Crystal	Space group	System	Functional	Remark	⁶⁹Ga isotropic hyperfine coupling [MHz]	Dipolar hyperfine coupling T(⁶⁹Ga) (A∥ = A_iso + 2T) [MHz]
wurtzite GaN	#186	point defect Nᵢ, charge 0, spin 1/2, about Cs symmetry, nucleus: Ga with 4 N at 1.92 to 1.95 Å, 4.56 Å from the atom with the most spin, mean of 2 alike	PBEsol on HSE06 geometries	the isotropic part lacks core polarization	12.6	1.38